Computed values

Within GGA-PBEsol, Ga8In3Cd [P-4m2] is found to have a formation energy from the elements of 0.06 eV per atom. AlHf2Zr3C2 [P3m1] was studied in r²SCAN, where its basal-plane resistivity due to electron-phonon scattering at 300 K equals 35.64 μΩ-cm, its phonon-limited resistivity along the c axis at 300 K equals 255.5 μΩ-cm, its electron-phonon coupling constant λ equals 0.811 and its electron MFP at 300 K equals 5.225 nm. BiSbV2O8 [P2] (+3% biaxial strain in the (100) plane) was studied in DFT-LDA, where its strain energy equals 7.772 meV atom⁻¹ and its average in-plane normal stress (+ tensile, − compressive) equals 2.754 GPa. Within PBEsol+D3(BJ), AlGa3PAs3 [Amm2] (-0.75% biaxial strain in the (001) plane) (remark: without LO-TO splitting) is found to have a maximum zone-center phonon frequency (no LO-TO splitting) of 390 cm^-1. Within GGA-PBEsol, MgScGa2 [P4/mmm] is found to have a density of states N(E) averaged over approximately EF ± 0.2 eV of 0.301 states/eV per atom, an isotropic shear modulus μ (Hill approximation) of 57.24 GPa, a Young's modulus (Voigt–Reuss–Hill average) of 136.5 GPa, a C11 of 138.0 GPa, a C12 of 24.31 GPa and a C13 of 49.85 GPa. RbAg2CuS2 [I4/mmm] (on the lattice of RbNa2CuS2) was studied in DD-r2SCANH, where its calculated lowest direct bandgap equals 2.364 eV. Within rev-vdW-DF2, Ga2NbTi3N2 [P3m1] is found to have a calculated band-gap energy of 0.00 eV. Within DFT-LDA, manganese ditelluride [P63/mmc] (remark: not the ground state) is found to have a net magnetization of 0.97 μB per atom.